DFT results

Crystal & Space group & Method & Result \\
\hline
Tl4Dy3TmS8 & R-3m & r2SCAN+rVV10 & valence-band hole effective mass within the ab plane 0.61 m0; hole effective mass along the c axis 0.20 m0 \\
Ta2VSe2S4 & Cm & r2SCAN+rVV10 & effective mass of holes in the a direction 3.1 m0; b-axis hole mass mh,b 4.1 m0; out-of-plane hole effective mass (⊥ ab) 45 m0 \\
LiLa2ScS5 & Cmc2_1 & r2SCAN & b-axis hole mass mh,b 1.1 m0; effective mass of holes in the a direction 1.5 m0; hole effective mass along the c axis 1.5 m0 \\
Zn3TeSe2 & Cc & r2SCAN+rVV10 & hole effective mass at 2° from the c* axis 0.30 m0; hole band mass in a direction inclined at 2° to [100] 1.1 m0; b-axis hole mass mh,b 1.1 m0 \\
Rb2K2Au2O & Immm & r2SCAN & effective mass of holes in the a direction 2.9 m0 \\
K4NiF6 & R-3c & r2SCAN+U & valence-band hole effective mass within the ab plane 42 m0; hole effective mass along the c axis 42 m0 \\
C13H21BrN2O & P-1 & r2SCAN+rVV10 & hole band mass in a direction inclined at 18° to [100] 16 m0; hole effective mass at 11° from the b axis 24 m0 \\
LaY2ScS6 & R3 & r2SCAN+rVV10 & valence-band hole effective mass within the ab plane 2.5 m0; hole effective mass along the c axis 1.3 m0 \\